Computed values

With MACE-MPA-0 (machine-learned potential), we obtain for Ag2ZnGa (space group Cmmm) an atomic volume of 16.9 Å³ per atom.
With SevenNet-l3i5 (machine-learned potential), we obtain for TaMoCo₄ (space group F4̄3m) a polycrystalline longitudinal sound velocity of 5.542 km s⁻¹, a shear sound speed (polycrystalline) of 2.867 km s⁻¹ and a Debye temperature ΘD from the average sound velocity of 413.0 K.
Calculations on K₂Cd₂OSe₂ (space group C2/m) (+3% biaxial strain in the (010) plane) with sX-LDA yield an atomic volume of 25.1 Å³ per atom.
With PET-MAD-S 1.6 (machine-learned potential), we obtain for PtAu₅ (space group C2/m) (at 4 GPa) an atomic volume of 16.9 Å³ per atom.
Calculations on Lu₂PtAl₃ (space group R3̄m) with LDA yield an atomic volume of 17.6 Å³ per atom.
Calculations on Ru3Ir (space group Pmm2) with GGA-PBEsol yield a density of states within about 0.2 eV of the Fermi energy of 0.787 states/eV per atom, an average Fermi velocity of 5.956 10⁵ m/s, a direction-averaged Drude plasma frequency of 8.209 eV and a ρ0λ averaged over transport directions of 4.991 10⁻¹⁶ Ω m².
With r²SCAN+D3(BJ), we obtain for HfZrS4 (space group P2/m) an atomic volume of 22.8 Å³ per atom.
Calculations on LaPtSiN (space group P4/nmm) with r²SCAN yield a density of states within about 0.2 eV of the Fermi energy of 0.385 states/eV per atom.
Calculations on ordered In₀.₂Al₀.₈P₀.₈As₀.₂ (space group R3m) with TASK yield a conduction-band effective mass of 0.33 m₀.
With PET-OMat-S (machine-learned potential), we obtain for BeAg₂TiSe₄ (space group I4̄) a bulk modulus B0 of 55 GPa.
With MACE-MPA-0 (machine-learned potential), we obtain for FeCo₂Al₄ (space group I4/mmm) a bulk modulus B0 of 150 GPa.
With GGA-PBEsol, we obtain for Ga₂Al₂N₃Sb (space group C2) a bulk modulus B0 of 126 GPa.
With r²SCAN, we obtain for ZrRh₂ (space group Fd3̄m) a theoretical density of 10.02 g/cc, a mean NN distance of 2.740 Å, an a of 7.329 Å and a mean distance d_avg of the 6 nearest atoms from the Rh site of 2.591 Å.
Calculations on ZnPbBr₄ (space group P2/m) with vdW-DF-cx+U yield a calculated Eg of 2.57 eV.
Calculations on LuNbSe₄ (space group C2/c) with HSE06 yield a calculated Eg of 0.25 eV.
With HSE06, we obtain for LaGaSe₂ (space group Pmn2₁) a bulk modulus B0 of 58 GPa.
With PET-OMAD-S (machine-learned potential), we obtain for ordered Mg₀.₁₂₅Cd₀.₈₇₅S₀.₁₂₅Se₀.₈₇₅ (space group P3m1) a GH of 14.06 GPa, an E_VRH of 38.63 GPa, an elastic modulus C11 of 70.29 GPa, an elastic modulus C12 of 44.26 GPa, an elastic modulus C13 of 37.11 GPa and an elastic modulus C33 of 80.90 GPa.
Calculations on ZrCuSn (space group P6₃mc) with LDA yield a density of states within about 0.2 eV of the Fermi energy of 0.404 states/eV per atom.
With r²SCAN, we obtain for VGeP (space group P4/nmm) a density of states within about 0.2 eV of the Fermi energy of 0.275 states/eV per atom.
Calculations on NaBrF₂ (space group P6₃/mmc) (at 4 GPa) with PET-OMAD-S (machine-learned potential) yield a min. optical phonon freq. at Γ (imag. as negative) of -56.94 cm⁻¹.
Calculations on Ag₂HgSnS₂Se₂ (space group C2) with HSE06 yield a harmonic average of the effective mass of holes over crystal directions of 0.263 m₀.
Calculations on D022 VNi3 (space group I4/mmm) (+1.6% uniaxial strain along [001]) with HSE06 (remark: without LO-TO splitting) yield a maximum zone-center phonon frequency (no LO-TO splitting) of 289 cm⁻¹.
Calculations on Fe₂GaB₂ (space group P2/m) with OFR2 yield an atomic volume of 9.0 Å³ per atom.
Calculations on CsRb₂InBr₄ (space group P2/m) (+2.4% uniaxial strain along [010]) with PET-MAD-S 1.6 (machine-learned potential) yield an atomic volume of 42.3 Å³ per atom.